## MgY2Ag (space group I-4m2, No. 119)
OFR2 results
remark: doubtful: it includes the strain energy of another functional's geometry
formation energy from the elements: -0.09 eV/atom

## ordered Ag2Si0.5Ge0.5S3 (space group P1, No. 1), uniaxial strain ε = -2% along [100]
r2SCAN results
remark: doubtful
harmonic mean of the directional hole effective masses: 1.574 m₀